Computed values

tetragonal CuBa₂O₂F₂ [I4/mmm]
functional: GGA-PBEsol
volume: 15.6 Å³ per atom

InGa4P3As2 [Imm2]
functional: HSE06 hybrid DFT
volume: 22.2 Å³ per atom